Calculated properties

MnNi2Be (P4/mmm) by DFT (r2SCAN) => energy of formation -0.36 eV per atom